Calculated properties

formula & space group & system & method & remark & result \\
\hline
rocksalt tantalum(IV) carbide & Fm$\bar{3}$m & tantalum-site chromium & RPBE & not checked against measurements & relaxation volume -3.1 Å3; local magnetic moment on the solute atom 2.0 Bohr magnetons; difference in total spin moment between the defective and perfect supercells, M(defect) − M(perfect) 1.9 Bohr magnetons; biaxial strain coefficient of the formation energy, (001) plane, tensile strain positive 97 meV/%; slope of defect formation energy vs. axial tensile strain, uniaxial stress in the [100] direction 41 meV/% \\
A-lanthanum sesquioxide & - & nitrogen interstitial, minimum-energy geometry along the jump path & DFT (PBEsol) & not checked against measurements & relaxation volume at charge +3, Fermi level at the top of the valence band 17.0 Å3; relaxation volume at charge +3, Fermi level at the bottom of the conduction band 18.0 Å3 \\